Simulation summary

| compound | symmetry | theory | ωp,intra [eV] |
|---|---|---|---|
| Zr2BCl2 | P-3m1 | r2SCAN+D4, from the optical spectrum | 3.79 |
| Li3Sn | #194 | r2SCAN, from the optical spectrum | 4.23 |